Simulation summary

- triclinic Sb₃SeS₂ in P1, #1: LDA (remark: doubtful: it includes the strain energy of another functional's geometry) SbSe–SbS mixing energy (Imm2 endmembers as reference) 8.091 meV per atom